Simulation summary

NiP4F12 in I-43m by r2SCAN+rVV10 -> V/N 17.3 Å³ per atom